Calculated properties

At the transition-state theory on rev-vdW-DF2//r2SCAN+rVV10 level, the reaction ZrCp(NMe2)3 → Zr(C5H5)(NMe2)2* + NMe2* (ZrCp(NMe2)3 = (cyclopentadienyl)tris(dimethylamido)zirconium) at a full inhibitor layer of aniline (bound by aniline → C6H6N* + ½ H2; 4.5 per nm²), less one molecule per cell, on clean TiN(100) (10 Pa gas pressure, 1.78 nm² cell) (remark: not checked against measurements; with estimated vibrations) shows an activation energy of the reaction from the adsorbed state, from the local Arrhenius slope at 250 °C of 1.99 eV, a log10 k_fwd (k_fwd in s⁻¹, adsorbed reactant) at 250 °C of -11.1, a log10 of the backward rate constant (s⁻¹) at 250 °C of -5.2 and a decadic logarithm of the reaction probability per incident molecule at 250 °C of -24.4. At the transition-state theory on optB88-vdW//r2SCAN+rVV10 level, the reaction [C6H5N]H* + HfCp(OMe)3 → [C6H5N]Hf(C5H5)(OMe)2* + MeOH (HfCp(OMe)3 = (cyclopentadienyl)trimethoxohafnium) at a full inhibitor layer of aniline (bound by aniline → C6H6N* + ½ H2; 2.7 per nm²) on W (110), bare (10 Pa gas pressure, 1.48 nm² cell) (remark: not checked against measurements; with estimated vibrations) shows an activation energy of the reaction from the adsorbed state, from the local Arrhenius slope at 250 °C of 0.85 eV, a log10 k_fwd (k_fwd in s⁻¹, adsorbed reactant) at 250 °C of -1.2, a log10 of the backward rate constant (s⁻¹) at 250 °C of 11.1 and a decadic logarithm of the reaction probability per incident molecule at 250 °C of -10.6. At the transition-state theory on rev-vdW-DF2//r2SCAN+rVV10 level, the reaction O-H* + HfCl4 → O-HfCl3* + HCl at a full inhibitor layer of butanethiol (bound by BuSH + OH* → C4H9S* + H2O; 3.8 per nm²), less one molecule per cell, on non-crystalline RuO2 skin on Ru(0001) carrying 3.8 OH groups per nm² (native oxide of ruthenium, modelled) (10 Pa gas pressure, 1.57 nm² cell) (remark: not checked against measurements; its electronic state is in doubt; one patch of a glass that a learned potential made; the reference layer relaxed to a lower form; with estimated vibrations) shows an activation energy of the reaction from the adsorbed state, from the local Arrhenius slope at 250 °C of 0.94 eV, a log10 k_fwd (k_fwd in s⁻¹, adsorbed reactant) at 250 °C of 4.0, a log10 of the backward rate constant (s⁻¹) at 250 °C of 10.5 and a decadic logarithm of the reaction probability per incident molecule at 250 °C of -2.0. At the transition-state theory on r2SCAN+rVV10 level, the reaction [C5H13O2Si]* + Mo(CO)6 → [C5H13O2Si]Mo(CO)5* + CO at a full inhibitor layer of trimethoxy(propyl)silane (bound by Si(nPr)(OMe)3 → SiC5H13O2* + CH2O* + ½ H2; 2.0 per nm²) on Mo (110), bare (10 Pa gas pressure, 1.54 nm² cell) (remark: not checked against measurements; from a constrained structure, not a true saddle; the top may be a constrained point on the way into the layer; with estimated vibrations) shows an activation energy of the reaction from the adsorbed state, from the local Arrhenius slope at 250 °C of 0.63 eV, a log10 of the pre-exponential factor for the reaction from the adsorbed state in s⁻¹ at 250 °C of 9.4, a log10 k_fwd (k_fwd in s⁻¹, adsorbed reactant) at 250 °C of 3.3 and a decadic logarithm of the reaction probability per incident molecule at 250 °C of -9.1. At the transition-state theory on optB88-vdW//r2SCAN+rVV10 level, the reaction MoO2Cl2 → MoO2Cl* + Cl* at a full inhibitor layer of (dimethylamino)trimethylsilane (bound by SiMe3(NMe2) + H* → SiC3H9* + C2H7N; 2.8 per nm²) on hydroxylated wurtzite ZnO(0001), with 5.6 bridging OH per nm² (1.44 nm² cell, gas at 10 Pa) (remark: not checked against measurements; from a constrained structure, not a true saddle; the polar slab has an unscreened field; the top may be a constrained point on the way into the layer; with estimated vibrations) shows an activation energy of the reaction from the adsorbed state, from the local Arrhenius slope at 400 °C of 0.74 eV, a log10 k_fwd (k_fwd in s⁻¹, adsorbed reactant) at 400 °C of 5.6 and a log10(r_fwd / s⁻¹) per site at 400 °C, reverse reaction neglected of -5.0. At the transition-state theory on rev-vdW-DF2//r2SCAN+rVV10 level, the reaction Ru(dmbd)(CO)3 → Ru(dmbd)(CO)2* + CO (Ru(dmbd)(CO)3 = tricarbonyl(2,3-dimethylbutadiene)ruthenium) on β-Si3N4(0001) with 6.0 Si-H and 6.0 NH per nm² (1.50 nm² cell, gas at 10 Pa) (remark: this method missed its lab check on sticking probabilities) shows an activation energy of the reaction from the adsorbed state, from the local Arrhenius slope at 250 °C of 2.29 eV, a log10 k_fwd (k_fwd in s⁻¹, adsorbed reactant) at 250 °C of -7.8, a log10 of the backward rate constant (s⁻¹) at 250 °C of 9.0 and a decadic logarithm of the reaction probability per incident molecule at 250 °C of -21.7. At the transition-state theory on rev-vdW-DF2//r2SCAN+rVV10 level, the reaction SiH(NMe2)3 → Si(NMe2)3* + H* (SiH(NMe2)3 = tris(dimethylamino)silane) at a full inhibitor layer of butanethiol (bound by BuSH → C4H9S* + ½ H2; 5.7 per nm²), less one molecule per cell, on bare Ru(0001) (1.57 nm² cell, gas at 10 Pa) (remark: not checked against measurements; a higher saddle may lie on the way; with estimated vibrations) shows an activation energy of the reaction from the adsorbed state, from the local Arrhenius slope at 250 °C of 3.08 eV, a log10 k_fwd (k_fwd in s⁻¹, adsorbed reactant) at 250 °C of -19.3, a log10 of the backward rate constant (s⁻¹) at 250 °C of 4.0 and a decadic logarithm of the reaction probability per incident molecule at 250 °C of -33.7. At the transition-state theory on r2SCAN+rVV10 level, the reaction Ru(EtCp)(dmpd) → C14H19Ru* + H* (by C-H scission; Ru(EtCp)(dmpd) = (2,4-dimethylpentadienyl)(ethylcyclopentadienyl)ruthenium) at a full inhibitor layer of butanethiol (bound by BuSH → C4H9S* + ½ H2; 6.1 per nm²), less one molecule per cell, on Cu (111), bare (10 Pa gas pressure, 1.48 nm² cell) (remark: not checked against measurements; an unconfirmed saddle; with estimated vibrations) shows an activation energy of the reaction from the adsorbed state, from the local Arrhenius slope at 250 °C of 3.07 eV, a log10 of the pre-exponential factor for the reaction from the adsorbed state in s⁻¹ at 250 °C of 14.1, a log10 k_fwd (k_fwd in s⁻¹, adsorbed reactant) at 250 °C of -15.5 and a decadic logarithm of the reaction probability per incident molecule at 250 °C of -29.4.